Computed values

According to HSE06, InSeS (space group P21/c) has a computed smallest direct gap of 2.478 eV and a directional harmonic mean hole mass ⟨1/mh*⟩⁻¹ of 0.963 mₑ. According to LDA, InCdSbTe (space group No. 160) (remark: doubtful: the gap is so narrow that the bands may be crossed or inverted) has a computed smallest direct gap of 0.119 eV.